Computed values

compound; symmetry; theory; bulk modulus [GPa]
ZrTi3C2As2; P3m1; PBEsol; 177
PbAg2Se2Te; Cmc21; PET-OMat-S (machine-learned potential); 38
CdCs2H4; I4/mmm; PBEsol; 17
MgIr3; Imm2; PET-OMat-S (machine-learned potential); 248
Zr6MoTi2N3; C2/m; PET-OMat-S (machine-learned potential); 133
AuAg2Mg3Ca6; Cmmm; r2SCAN; 33
Ga4V2Ca; I4/mmm; HSE06; 111
Zn3Cd4Se7; R3m; Stillinger-Weber (force field); 59